Calculated properties

* Nb4N3 in I4/mmm, No. 139, Sn diffusion by exchange with a vacancy, substitutional on the Nb site, paired with V_Nb: DFT-r2SCAN q_Bader(Sn) at the transition state 0.49 e, magnetic moment of Sn at the transition state 0 μB, transition-state relaxation volume 1.5 Å^3, closest Sn-N contact in the saddle-point configuration 2.31 angstrom, closest Sn-Nb contact in the saddle-point configuration 2.95 angstrom